DFT results

DFT (r2SCAN) gives BiGa$_2$Zn$_2$ (I4/mmm) a real part of the dielectric function at 633 nm of -44 and an imaginary dielectric function ε$_2$(633 nm) of 37.
r2SCAN+rVV10 predicts that CrCs$_2$Np$_2$S$_6$ (C2/m) has a per-atom electron population of the occupied Cs(5p) states of 6.0, a per-atom electron population of the occupied Cr(3d) states of 4.6, a per-atom electron population of the occupied Np(6d) states of 2.1, a per-atom electron population of the occupied Np(5f) states of 4.0 and a per-atom electron population of the occupied S(3p) states of 4.7.